Calculated properties

Task: estimate the r2SCAN result for BiAu3O6 [C2/m, #12].
Answer: centroid of the Bi-projected phonon DOS 90 cm⁻¹, centroid of the Au-projected phonon DOS 151 cm⁻¹ and centroid of the O-projected phonon DOS 439 cm⁻¹

Q: What does HSE06+SOC give for free carriers (electrons) in ScAs3O9 [Cc, #9]?
A: The Seebeck coefficient at 900 K and a carrier concentration of 1e+18 cm⁻³ is -574 uV/K, the Seebeck coefficient at 900 K and a carrier concentration of 1e+19 cm⁻³ is -377 uV/K, the Seebeck coefficient at 900 K and a carrier concentration of 1e+20 cm⁻³ is -189 uV/K and the Seebeck coefficient at 900 K and a carrier concentration of 1e+21 cm⁻³ is -43 uV/K.

Task: estimate the r2SCAN+U result for Ca3NiMnO6 [R-3c, #167].
Answer: highest phonon frequency ω_max 675 cm⁻¹, centroid of the phonon DOS 334 cm⁻¹, Debye temperature Θ_D based on the mean phonon frequency ⟨ω⟩ 641 K, largest gap in the phonon spectrum 22 cm⁻¹, phonon zero-point energy E_ZP 62.2 meV atom⁻¹ and isochoric specific heat capacity (298 K) 0.660 J g⁻¹ K⁻¹

Q: What does r2SCAN give for YSc4O [Cmcm]?
A: The plasma frequency ω_p is 2.3 eV, the Fermi velocity v_F (rms) is 0.22 ×10⁶ m/s, the total DOS at the Fermi level (both spins) is 0.84 per eV per atom, the total e–ph coupling constant is 0.45, the transport e-ph coupling strength (λ_tr) is 0.50 and the energy below which phonons contribute 50% of the transport coupling constant λ_tr is 16 meV.

Task: estimate the r2SCAN result for Mg2AlCr3S8 [R-3m, #166].
Answer: root mean square atomic displacement (S, ∥ c, 298 K) 0.081 Å and root-mean-square displacement of sulfur perpendicular to the c axis at 298 K 0.083 Å

Task: estimate the r2SCAN+rVV10 result for C6H12MnN8O2 [C2/c, #15].
Answer: isochoric specific heat capacity (298 K) 1.12 J g⁻¹ K⁻¹

Task: estimate the r2SCAN+rVV10 result for K4ZnAs2 [R-3m, #166].
Answer: root mean square atomic displacement (K, ∥ c, 298 K) 0.204 Å, root-mean-square displacement of potassium perpendicular to the c axis at 298 K 0.167 Å, root mean square atomic displacement (Zn, ∥ c, 298 K) 0.139 Å, root-mean-square displacement of zinc perpendicular to the c axis at 298 K 0.145 Å, root mean square atomic displacement (As, ∥ c, 298 K) 0.138 Å and root-mean-square displacement of arsenic perpendicular to the c axis at 298 K 0.159 Å

Task: estimate the r2SCAN+U result for GaCrSnO6 [P42nm, #102] (T = 600 K).
Answer: phonon frequency at 50% of cumulative κ_lat (grain size 100 nm) 103 cm⁻¹ and phonon frequency at 90% of cumulative κ_lat (grain size 100 nm) 285 cm⁻¹

Q: What does r2SCAN+rVV10 and r2SCAN give for WMoTe4 [Cmm2]?
A: The wavenumber of the most intense Raman band is 181 cm⁻¹, the area percentage of the strongest Raman peak is 81, the differential Raman cross section per unit volume of the strongest line is 5600 ×10⁻⁹ per cm per sr, the Raman efficiency (total) is 6900 ×10⁻⁹ per cm per sr and the average high-frequency dielectric constant ε_∞ is 14.33.

Q: What does HSE06+SOC give for valence-band holes in CsCu2Sc3Te6 [C2/m, #12]?
A: The peak τ-scaled power factor σS²/τ at 300 K is 2.8 ×10¹⁰ W/(m K² s), the peak τ-scaled power factor σS²/τ at 600 K is 7.3 ×10¹⁰ W/(m K² s) and the peak τ-scaled power factor σS²/τ at 900 K is 13 ×10¹⁰ W/(m K² s).

Q: What does r2SCAN+U give for Bi2NiO6 [P42/mnm]?
A: The root-mean-square displacement of Bi along one axis at 298 K is 0.061 Å, the root-mean-square displacement of Ni along one axis at 298 K is 0.068 Å and the root-mean-square displacement of O along one axis at 298 K is 0.090 Å.

Task: estimate the r2SCAN result for monoclinic bismuth scandate.
Answer: rms displacement of O along the a axis at 298 K 0.099 Å, O rms displacement from equilibrium along b, ⟨u_b²⟩^(1/2), at 298 K 0.095 Å and root mean square atomic displacement (O, ∥ c, 298 K) 0.092 Å